Simulation summary

Within r²SCAN, CsCl-type TmCd in Pm-3m is found to have a bulk modulus B of 67 GPa.
ZnIn6Sb2 in P-62m was studied in r2SCAN+rVV10, where its ρλ along the worst axis equals 16.2 ×10⁻¹⁶ Ω m².
Na₂NpSe₄Y in P2/m was studied in r2SCAN+rVV10, where its Np spin moment magnitude (with SOC) equals 3.56 μ_B.
Within r²SCAN, As₂PPt₄Sr₂ in I-4m2 is found to have a volume of 19.9 Å^3/atom.